First-principles data

Calculations on Ag2CdSnTe4 (#121) with LDA yield an energy of formation of -0.02 eV/atom.